Computed values

We ran r2SCAN+rVV10 with HSE06 band edges on P-31m SrSb2O6 (10-11) deposited on P42/mnm MgF2 (101), lattice match 2 and found that its VBM of SrSb2O6 relative to MgF2 is 1.64 eV and its CBM of SrSb2O6 relative to MgF2 is -3.14 eV.
We ran r2SCAN+rVV10 with HSE06 band edges on Pnma SrTa2O6 (101) deposited on P-3m1 SnS2 (0001) and found that its VBM of SrTa2O6 relative to SnS2 is 0.769 eV and its CBM of SrTa2O6 relative to SnS2 is 3.29 eV.
We ran r2SCAN+rVV10 with HSE06 band edges on P21/c NdSe2 (100) deposited on P63/mmc MoTe2 (0001) (remark: 4f levels left out) and found that its VBM of NdSe2 relative to MoTe2 is -0.237 eV and its CBM of NdSe2 relative to MoTe2 is -1.00 eV.
We ran r2SCAN+rVV10 with HSE06 band edges on R-3m MgCN2 (01-12) deposited on P63/mmc WSe2 (0001) and found that its VBM of MgCN2 relative to WSe2 is -1.05 eV and its CBM of MgCN2 relative to WSe2 is 2.56 eV.
We ran r2SCAN+rVV10 with HSE06 band edges on Fddd SrN6 (113) deposited on I-42d CuInS2 (101) and found that its VBM of SrN6 relative to CuInS2 is -1.86 eV and its CBM of SrN6 relative to CuInS2 is 1.87 eV.
We ran r2SCAN+rVV10 with HSE06 band edges on P212121 BaSiO3(001) on P-421m BaTe3(100) and found that its VBM of BaSiO3 relative to BaTe3 is -1.14 eV and its CBM of BaSiO3 relative to BaTe3 is 3.94 eV.
We ran r2SCAN+rVV10 with HSE06 band edges on P-4m2 HgCdTe2 (001) [zincblende (100)] deposited on C2/c Y2GeO5 (10-1) and found that its VBM of HgCdTe2 relative to Y2GeO5 is 2.43 eV and its CBM of HgCdTe2 relative to Y2GeO5 is -3.00 eV.
When Fm-3m KBr (100) deposited on I41/a BaAu2O4 (112) is calculated with r2SCAN+rVV10 with HSE06 band edges, the VBM of KBr relative to BaAu2O4 is -0.599 eV and the CBM of KBr relative to BaAu2O4 is 1.91 eV.
We ran r2SCAN+rVV10 with HSE06 band edges on P63/m Ba4Ta2O9 (10-12) deposited on P42/mnm MgF2 (110) and found that its VBM of Ba4Ta2O9 relative to MgF2 is 4.50 eV and its CBM of Ba4Ta2O9 relative to MgF2 is 0.467 eV.
When P63mc CdSe (11-20) deposited on P4/mmm TlAlF4 (001) is calculated with r2SCAN+rVV10 with HSE06 band edges, the VBM of CdSe relative to TlAlF4 is 1.43 eV and the CBM of CdSe relative to TlAlF4 is -2.38 eV.
When P4/nmm NdOCl (001) deposited on Fd-3m Ge (100) is calculated with r2SCAN+rVV10 with HSE06 band edges (remark: 4f levels left out), the VBM of NdOCl relative to Ge is -2.42 eV and the CBM of NdOCl relative to Ge is 2.85 eV.
When Cmcm YBO3 (100) deposited on I-42d CuGaSe2 (103) is calculated with r2SCAN+rVV10 with HSE06 band edges, the VBM of YBO3 relative to CuGaSe2 is -2.50 eV and the CBM of YBO3 relative to CuGaSe2 is 3.25 eV.